{"compound": "Ni2Zr5Th", "space_group": "Amm2, #38", "method": "r2SCAN meta-GGA", "α²F-weighted log-average phonon energy from r2SCAN [meV]": 10.7, "r2SCAN London penetration depth λL in the clean limit [nm]": 109, "coherence length ξ of the defect-free superconductor calculated with the r2SCAN functional [nm]": 12, "superconducting gap variation over the Fermi surface (r2SCAN) [%]": 37, "r2SCAN-calculated λ × mean-squared phonon energy [meV²]": 218}
{"compound": "Pd5Te", "space_group": "C2/m", "method": "r2SCAN meta-GGA", "α²F-weighted log-average phonon energy from r2SCAN [meV]": 11.2, "r2SCAN-calculated λ × mean-squared phonon energy [meV²]": 50}
{"compound": "V2NbC", "space_group": "Cmcm, #63", "method": "r2SCAN meta-GGA", "α²F-weighted log-average phonon energy from r2SCAN [meV]": 31.1, "r2SCAN-calculated λ × mean-squared phonon energy [meV²]": 318}
{"compound": "Zn4Rh4La3", "space_group": "Immm, #71", "method": "r2SCAN meta-GGA", "α²F-weighted log-average phonon energy from r2SCAN [meV]": 7.6, "r2SCAN London penetration depth λL in the clean limit [nm]": 72, "coherence length ξ of the defect-free superconductor calculated with the r2SCAN functional [nm]": 262, "superconducting gap variation over the Fermi surface (r2SCAN) [%]": 30, "r2SCAN-calculated λ × mean-squared phonon energy [meV²]": 65}
{"compound": "Ni2RhIn3", "space_group": "Cmmm", "method": "r2SCAN meta-GGA", "α²F-weighted log-average phonon energy from r2SCAN [meV]": 13.7, "r2SCAN-calculated λ × mean-squared phonon energy [meV²]": 66}